First-principles data

When Hf2Se3TaTe3 in P3m1, No. 156 (-1.5% (0001) biaxial strain) is calculated with r2SCAN+D3(BJ), the lattice parameter along the a axis is 3.698 Å, the c-axis length is 19.74 Å, the D_calc is 8.221 g/cm^3, the nearest-neighbor distance averaged over all atoms is 2.723 Å, the shortest Se nearest-neighbour distance is 2.615 Å and the first-shell Se bond distance (max.) is 2.659 Å.
When Ir5Ta in P2/m, No. 10 is calculated with HSE, the mean atomic volume is 14.5 Å³/atom.
We ran evGW0@r2SCAN on K2Na2SSe in P4mm, No. 99 and found that its calculated minimum direct band gap is 3.527 eV.
When Al2S3 in I41md, No. 109 is calculated with PET-OMat-S+D3(BJ) (machine-learned potential), the highest Γ-point phonon frequency of the simulation cell is 536.3 1/cm.
We ran HISS on NiSiZr in Imma, No. 74 and found that its mean atomic volume is 14.1 Å³/atom.
We ran MACE-MPA-0+D3(BJ) (machine-learned potential) on AgBe2GaSe4 in I-42m, No. 121 and found that its GH is 25.35 GPa, its polycrystalline Young's modulus (Hill) is 67.51 GPa, its c11 is 83.38 GPa, its c12 is 51.53 GPa, its c13 is 58.29 GPa and its c33 is 104.9 GPa.
We ran GGA-PBEsol on BaFNiP in P4/nmm, No. 129 (+0.8% (001) biaxial strain) and found that its calculated electronic band gap is 0.00 eV.
When Br5HfIRu in Cm, No. 8 is calculated with TPSSh, the calculated electronic band gap is 2.49 eV.
When HgS3SeZn3 in R3m, No. 160 is calculated with BEEF-vdW, the mean atomic volume is 23.1 Å³/atom.
When AgAsSc2Se2 in I-4m2, No. 119 is calculated with BEEF-vdW, the calculated minimum direct band gap is 1.625 eV.
When LaYIr2Al in C2 is calculated with LDA+U+SOC, the DOS within ~0.4 eV of EF is 0.622 states/eV per atom.
We ran HSE on Ag3SnF7 in Cm (at 2 GPa) and found that its calculated minimum direct band gap is 2.636 eV.
When F6MgTl2Zn in Fm-3m, No. 225 is calculated with GGA-PBEsol, the E_form is -2.45 eV per atom.
When Cd2Mg4S5Se in R3m, No. 160 is calculated with r²SCAN, the average electron effective mass is 0.25 m0.
We ran PET-OMAD-S (machine-learned potential) on In2LuSc3Zn2 in I4mm, No. 107 and found that its GH is 33.35 GPa, its polycrystalline Young's modulus (Hill) is 86.74 GPa, its highest Γ-point phonon frequency of the simulation cell is 227.2 1/cm, its ΔE_mix vs. P4/mmm Sc2ZnIn and P4/mmm Lu2ZnIn is 20.14 meV atom⁻¹, its Poisson's ratio νH in the Hill approximation is 0.300 and its polycrystalline longitudinal sound velocity is 4.140 km s⁻¹.
We ran HSE on Mg2CdSc6Hg3 in Cmmm (on the lattice of Mg2CdSc6Zn3) and found that its calculated electronic band gap is 0.00 eV.
We ran HSE on Hf5W in P4/mmm, No. 123 and found that its mean atomic volume is 21.6 Å³/atom.
When PdRuTi4 in P4/mmm, No. 123 (-1% (001) biaxial strain) is calculated with HISS (remark: without LO-TO splitting), the highest optical phonon frequency at Γ is 360 1/cm.
We ran PET-OMAD-S (machine-learned potential) on CaPbSnTe3 in Imm2, No. 44 (remark: without LO-TO splitting) and found that its highest optical phonon frequency at Γ is 161 1/cm.
When ordered In0.8Al0.2As in R3m, No. 160 is calculated with r²SCAN (remark: without LO-TO splitting), the highest optical phonon frequency at Γ is 359 1/cm.
When V2C in P-31m is calculated with GGA-PBEsol, the minimum optical phonon frequency ω_min at the Γ point (imaginary modes negative) is 188.3 1/cm.
We ran r²SCAN on Cu4MgP2 in P42/mnm, No. 136 (-0.8% (001) biaxial strain) (remark: without LO-TO splitting) and found that its highest optical phonon frequency at Γ is 372 1/cm.
When I6RhTlZn in P312, No. 149 is calculated with r²SCAN, the average electron effective mass is 0.77 m0.
When AuIn2Ni2 in P3m1, No. 156 is calculated with HSE, the calculated electronic band gap is 0.00 eV.